Simulation summary

compound, symmetry, theory, ρ [g/cc], energy above the lowest-energy combination of other phases [meV per atom], cohesive energy E_c [eV per atom]
CaLaCrO4, Aem2, r²SCAN, 5.50, 39, 6.14